ωB97X-D3(BJ) gives the gas-phase ligand-exchange reaction WBr₅ + AlH(CH₃)₂ → WHBr₄ + Al(CH₃)₂Br a length of the reacting W–Br bond in the first reactant of 2.39 Å, a first-reactant Mayer bond order for the W–Br bond that undergoes reaction of 1.20, a first reactant's Hirshfeld charge on tungsten of 0.39 e, an Al–H interatomic distance for the bond undergoing reaction in the second reactant of 1.59 Å, a Mayer bond order (MBO) of the reactive Al–H bond in the second reactant of 0.94 and a Hirshfeld atomic charge q(Al) in the second reactant of 0.55 e.